Computed values

Formula; Case; Method; Remark; Mean ICOHP per H–O bond, added H with 1 O neighbours [eV]; Mean hydrogen–oxygen bond order (ICOBI) for added hydrogen bound to 1 O
HBr-adsorbed anatase TiO2(001) (0.8 HBr/nm², initially bare); lateral cell area of 1.28 nm²; r2SCAN+rVV10; "a rebuilt layer, which a real surface needn't reach; from a provisional projection; the starting surface has a lower form"; -9.44; 0.79